First-principles data

* NaBaUCl6 (space group P-31c): r²SCAN+U total magnetic moment per atom 0.33 μB per atom
* nickel palladium sulfide (Ni8PdS8) (space group Fm-3m, #225): r2SCAN meta-GGA total magnetic moment per atom 0.00 μB per atom
* Sc3I7Br (space group P3m1): r²SCAN+rVV10 total magnetic moment per atom 0.09 μB per atom
* KFeTeO6 (space group P312, #149): r²SCAN+U total magnetic moment per atom 0.33 μB per atom
* Fe2Pd7 intermetallic (space group Fmmm, #69): r2SCAN meta-GGA total magnetic moment per atom 1.01 μB per atom
* HfVRhAl intermetallic (space group F-43m, #216): r2SCAN meta-GGA total magnetic moment per atom 0.75 μB per atom
* thallium lanthanum manganese sulfide (Tl3La2MnS6) (space group C2/m, #12): r²SCAN+rVV10 total magnetic moment per atom 0.00 μB per atom
* Cr2Ru5 intermetallic (space group C2/c, #15): r2SCAN meta-GGA total magnetic moment per atom 0.00 μB per atom
* Fr3PoF8 (space group I-42m): r2SCAN meta-GGA total magnetic moment per atom 0.08 μB per atom
* RbMnUTe5 (space group Pmma): r²SCAN+rVV10 total magnetic moment per atom 0.00 μB per atom
* Sc4Ni2PdAu (space group R-3m): r2SCAN meta-GGA total magnetic moment per atom 0.00 μB per atom
* CuPd2O4 (space group Fd-3m): r²SCAN+U total magnetic moment per atom 0.00 μB per atom
* calcium titanium sulfide (CaTi2S4) (space group P-1, #2): r2SCAN meta-GGA total magnetic moment per atom 0.00 μB per atom
* calcium gadolinium nickel phosphide (CaGdNi2P2) (space group P6_3/mmc, #194): r2SCAN meta-GGA total magnetic moment per atom 1.17 μB per atom
* MoRh2Pt6 intermetallic (space group P4_2/mnm, #136): r2SCAN meta-GGA total magnetic moment per atom 0.00 μB per atom
* rubidium sodium cerium telluride (Rb4NaCe3Te8) (space group R-3m, #166): r²SCAN+rVV10 total magnetic moment per atom 0.00 μB per atom
* rubidium lanthanum plutonium oxide (Rb3La3PuO8) (space group R-3m, #166): r²SCAN+U total magnetic moment per atom 0.27 μB per atom
* Ba5GaAl5 intermetallic (space group P-6m2, #187): r2SCAN meta-GGA total magnetic moment per atom 0.09 μB per atom
* MnCu14In intermetallic (space group Amm2, #38): r2SCAN meta-GGA total magnetic moment per atom 0.00 μB per atom
* CuMn2V3(PO4)6 (space group P1, #1): r²SCAN+U total magnetic moment per atom 0.00 μB per atom
* rubidium barium plutonium oxide (RbBaPuO4) (space group I4mm, #107): r²SCAN+U total magnetic moment per atom 0.00 μB per atom
* Cr3Fe intermetallic (space group Pm-3n, #223): r2SCAN meta-GGA total magnetic moment per atom 0.49 μB per atom
* potassium cobalt manganese bromide (KCoMn2Br8) (space group P2/m, #10): r²SCAN+U+rVV10 total magnetic moment per atom 0.50 μB per atom
* Ni3S (space group C2/m): r2SCAN meta-GGA total magnetic moment per atom 0.00 μB per atom
* vanadium gallium aluminum nitride (V4GaAlN2) (space group P-6m2, #187): r2SCAN meta-GGA total magnetic moment per atom 0.00 μB per atom
* calcium manganese silicide (Ca3Mn4Si4) (space group I-43m, #217): r2SCAN meta-GGA total magnetic moment per atom 0.00 μB per atom
* yttrium manganese boride (Y2MnB6) (space group Pbam, #55): r2SCAN meta-GGA total magnetic moment per atom 0.00 μB per atom
* lead plutonium vanadium oxide (PbPuV2O8) (space group C2/m, #12): r2SCAN meta-GGA total magnetic moment per atom 0.33 μB per atom
* Y2ScZn intermetallic (space group Imm2, #44): r2SCAN meta-GGA total magnetic moment per atom 0.00 μB per atom
* C4H18Cl2CuN10O2 (space group P-1, #2): r²SCAN+rVV10 total magnetic moment per atom 0.00 μB per atom
* manganese iron iodide (MnFeI4) (space group P-42c, #112): r²SCAN+U+rVV10 total magnetic moment per atom 0.17 μB per atom
* Pa2Br8F (space group Immm): r²SCAN+rVV10 total magnetic moment per atom 0.00 μB per atom